Computed values

compound, space group, system, functional, γ_surf [J m⁻²]
Ge3SiO8, P21/c, (111) surface, r2SCAN meta-GGA, 1.18
aluminum arsenate(1 0 0) surface, I-4, -, r2SCAN meta-GGA, 1.01
CuHg2GaTe4(1 0 0) surface, Pmn21, -, r²SCAN+rVV10, 0.31
TaNb6Al(2 1 1) surface, Pmm2, -, r2SCAN meta-GGA, 2.43